| Formula | Case | Method | Remark | O 1s binding energy shift in the initial-state approximation, relative to the O mean in the pristine film [eV] | Initial-state O 1s core-level shift (CLS) from the same atom's binding energy in the pristine structure [eV] |
|---|---|---|---|---|---|
| low-density a-InGaZnO4 model with ρ = 5.24 g·cm⁻³ | O atom (bonded to 2 Ga and 1 Zn; 3.44 Å from the defect) at an O vacancy holding two H (charge 0; as two H on metals; the missing O was bonded to 1 In, 1 Ga and 1 Zn; nearest metals Ga at 1.7 Å, Zn at 1.8 Å, In at 2.7 Å, Zn at 2.8 Å and In at 3.5 Å) | DFT-r2SCAN | not checked against measurements; a learned potential made the glass; with the core hole its sign may differ | -0.04 | 0.01 |